Calculated properties

With r²SCAN+rVV10, we obtain for the reaction Nb-O + H2S → Nb-SH + H-O of one molecule with one Nb-O bond in non-crystalline Nb2O5 (at one 2.01 Å bond picked as typical, with the attacked Nb bonded to 5 O, and the leaving O to 2 Nb at an angle of 141° to the bond, with the molecule beside it, before it reacts) (remark: a learned potential made the glass; other bonds change too) a distance from the attacked Nb to the leaving O of 2.02 Å, a distance from the attacked Nb to the molecule's S of 4.09 Å, a distance from the molecule's S to the transferred H of 1.34 Å and a distance from the leaving O to the transferred H of 4.39 Å.